Calculated properties

When a (11$\bar{2}$0)-oriented trigonal YInSnBr$_{6}$ surface (#149) (3.7 Å film) is calculated with DFT (PBEsol), the EA is 3.7 eV.
We ran DFT (PBEsol) on a (11$\bar{2}$0)-oriented trigonal LaAuAsH surface (#156) (13.0 Å film) and found that its EA is 4.0 eV.
We ran HISS on a neutral indium vacancy in a sheet of ordered In$_{0.25}$Ga$_{0.75}$Se (32-atom cell) (remark: doubtful) and found that its EA is 5.9 eV.
We ran HISS on a (001)-oriented cubic zirconium disulfide surface (#227) (10.3 Å film) and found that its EA is 5.0 eV.
When the (100) surface of Gd2Te3 (Pnma) (11.9 Å film) is calculated with HISS, the EA is 5.4 eV.
We ran DFT (PBEsol) on a (010)-oriented monoclinic Sr$_{2}$ScBiO$_{6}$ surface (#14) (8.7 Å film) and found that its EA is 4.9 eV.
We ran WC on a (101)-oriented tetragonal Lu$_{2}$MoO$_{6}$ surface (#121) (3.9 Å film) and found that its EA is 2.9 eV.
We ran DFT (r2SCAN) on a (010)-oriented orthorhombic dicopper tin trisulfide surface (#43) (5.7 Å film) and found that its EA is 4.9 eV.